We ran r2SCAN (VASP) on O₂ on the clean (0001) face of ruthenium at an applied strain of +2% and found that its dissociation barrier of O₂ is 0.00 eV, its dissociative ΔE_ads of O₂ is -5.73 eV and its surface work function φ prior to O₂ adsorption is 4.85 eV. When O₂ on (0001)-oriented titanium with an oxygen adlayer of 1/2 monolayer is calculated with the mean of r2SCAN and BEEF-vdW, the dissociation barrier of O₂ is 0.00 eV, the dissociative ΔE_ads of O₂ is -10.49 eV and the surface work function φ prior to O₂ adsorption is 4.68 eV. When O₂/Pt(111) (strain ε = +2%, θO = 3/8 ML, O distant from the pair) is calculated with the mean of r2SCAN and BEEF-vdW, the dissociation barrier of O₂ is 0.45 eV, the dissociative ΔE_ads of O₂ is -0.89 eV and the surface work function φ prior to O₂ adsorption is 6.05 eV. When O2 on Ir(111), bare is calculated with the mean of r2SCAN and BEEF-vdW, the dissociation barrier of O₂ is 0.00 eV, the dissociative ΔE_ads of O₂ is -3.11 eV and the surface work function φ prior to O₂ adsorption is 5.63 eV. When O₂ on -2%-strained Rh(111) at an oxygen coverage of 3/8 ML (oxygen adjacent to the pair) is calculated with BEEF-vdW (Quantum ESPRESSO), the dissociation barrier of O₂ is 0.54 eV, the dissociative ΔE_ads of O₂ is -1.31 eV and the surface work function φ prior to O₂ adsorption is 6.37 eV. We ran HSE06 (our DFT code) on O₂ on (0001)-oriented osmium with an oxygen adlayer of 1/4 monolayer and found that its dissociation barrier of O₂ is 0.00 eV, its dissociative ΔE_ads of O₂ is -3.67 eV and its surface work function φ prior to O₂ adsorption is 5.30 eV. When O₂ on a Rh monolayer on Ir(111) with 3/4 ML of preadsorbed O is calculated with BEEF-vdW (VASP), the dissociation barrier of O₂ is 1.15 eV, the dissociative ΔE_ads of O₂ is -1.00 eV and the surface work function φ prior to O₂ adsorption is 6.90 eV. When O2 on a monolayer of Mo on W(110), with oxygen at 3/4 ML is calculated with the mean of r2SCAN and BEEF-vdW, the dissociation barrier of O₂ is 0.00 eV, the dissociative ΔE_ads of O₂ is -6.83 eV and the surface work function φ prior to O₂ adsorption is 6.04 eV. When O₂ on (110)-oriented niobium with an oxygen adlayer of 1/2 monolayer is calculated with BEEF-vdW (VASP), the dissociation barrier of O₂ is 0.00 eV, the dissociative ΔE_ads of O₂ is -7.85 eV and the surface work function φ prior to O₂ adsorption is 5.15 eV.